- (110)-oriented L21 CrCo2Ge surface, 4.0 Å slab: PBEsol E_surf 2.15 J/m^2
- Sc5SiTe4 in I4/m, tetragonal, Ni_Si, 1 in every 4 substituted: PBEsol mean density of states in a window of roughly ±0.4 eV centred on E_F 0.518 states/eV per atom
- (010)-oriented Pd3Te2 surface in Ibam, orthorhombic, 5.5 Å slab: PBEsol E_surf 0.52 J/m^2
- AgSbGa2S5, isolated sheet: LDA (remark: doubtful) work function Φ 4.27 eV
- Ag2HgGeS3Te in Cm, monoclinic: r²SCAN+D3(BJ) (remark: doubtful: the gap is so narrow that the bands may be inverted) electron effective mass 0.10 m₀
- La2AuAl6Ge4 in R-3m, (10-11) surface, 3.7 Å film: r2SCAN E_surf 1.04 J/m^2
- PtSe in P42/m, neutral Ne interstitial, 32-atom cell, Se-rich: r2SCAN energy of formation 2.87 eV
- Y4SiPTe2 in P2/m, neutral Te vacancy (site 1 of 2), 32-atom cell, from the pure elements: LDA (remark: doubtful: it includes the strain energy of another functional's geometry) energy of formation 4.30 eV
- Sr2SeBr2 in R-3m, rhombohedral: PET-OMat-S+D3(BJ) (machine-learned potential) single-crystal elastic constant C44 9.22 GPa, VRH Poisson's ratio 0.265
- Fe3Sn4 in C2/m, neutral Sn interstitial, 28-atom cell, Fe-rich: PBEsol energy of formation 1.62 eV
- BiSbGa2O6 in Cm, monoclinic: DD-RSH-CAM computed band gap E_g 4.02 eV
- Ta2WRu9 in P4/mmm, tetragonal, neutral Ta_W, 48 atoms/cell: r2SCAN mean outward NN displacement Δr around the defect 0.034 Å, largest host-atom relaxation distance 0.035 Å
- (100)-oriented Ag2CuInSe4 surface in I-42m, tetragonal, 14.2 Å slab: r²SCAN+SOC computed band gap E_g 0.00 eV
- (100)-oriented Li2TlAsS4 surface in I-42m, tetragonal, 6.6 Å slab: HSE12+SOC computed minimum vertical band gap 3.366 eV
- BaSrGa6Al2 in P4mm, tetragonal: PET-OMat-S (machine-learned potential) volume per atom 22.7 Å3/atom
- Li4ZnCdGe2S8 in Amm2, orthorhombic: r2SCAN (remark: doubtful) m_h* (harmonic average over directions) 0.860 m₀